First-principles data

PBE0-D3(BJ)//ωB97X-D3(BJ) predicts that the gas-phase dissociation ZnEt(SH) → Zn(SH) + C2H5 (remark: not checked against measurements) has a BDE at 0 K of 2.74 eV.
ωB97M-V//PBE0-D3(BJ) predicts that the gas-phase reaction [ZnCl(SMe)]2 → 2 ZnCl(SMe) (remark: not checked against measurements) has a dissociation enthalpy at 298 K of 126.6 kJ/mol, a ΔG_r at 298 K and 1 bar of 73 kJ/mol, a ΔG_r at 500 K and 1 bar of 34 kJ/mol and a ΔG_r at 700 K and 1 bar of -5 kJ/mol.
B2GP-PLYP-D3(BJ)//ωB97X-D3(BJ) predicts that gaseous MoF5(NHMe) (name: pentafluoro(methylamido)molybdenum) (remark: not checked against measurements; the ion is at best metastable) has a first adiabatic ionization energy of 9.84 eV.
HSE06 on r2SCAN geometries gives an O atom (bonded to 3 In at 2.05 to 2.13 Å) in amorphous In-Ga-Zn oxide (In:Ga:Zn = 3:1:2) (defect-free, quenched sample 7) (remark: such values missed their lab check; a learned potential made the glass) a ¹⁷O QCC (C_Q) of 3.85 MHz.